Calculations on an O atom (bonded to 2 In and 1 Ga; 3.05 Å from the defect) at interstitial H (charge -1; as H on metal; nearest metals In at 1.8 Å, In at 2.1 Å, Ga at 2.7 Å, Ga at 2.8 Å and In at 3.2 Å) in amorphous In-Ga-Zn-O (In:Ga:Zn = 2:3:1) with r²SCAN (remark: such values missed their lab check; a learned potential made the glass; the structure isn't a minimum in HSE06; usually not the lowest form at this charge; includes a lasting rearrangement of the glass; the sign means little, as η is near 1) yield a quadrupole coupling C_Q of ¹⁷O of 3.52 MHz and a field-gradient asymmetry η of 0.98. With HSE06 on HSE06+D3(BJ) geometries, we obtain for an Al atom (bonded to 5 O at 1.72 to 2.08 Å; 1.9 Å from the defect's centre; 2.1 Å into the amorphous Al2O3 from the interface) at an O dangling bond (backed by two Al) (charge 0; spin moment 1 μB; 1.7 Å into the amorphous Al2O3 from the interface) in a stack of single-layer MoS2 with an amorphous Al2O3 overlayer (remark: one small model of the interface) an intrinsic-atomic-orbital (IAO) charge of Al (ground state) of 1.30 e.